Formula & Space group & Theory & Result \\
\hline
intermetallic NbMo & Pm-3m & r2SCAN, from the Fermi surface & mean plasma frequency 8.41 eV \\
intermetallic ScNbNi2Sn2 & R3m & r2SCAN's bands fitted to HSE06's (with spin-orbit coupling) & band gap of the bands used, in HSE06 with spin-orbit coupling 0.60 eV \\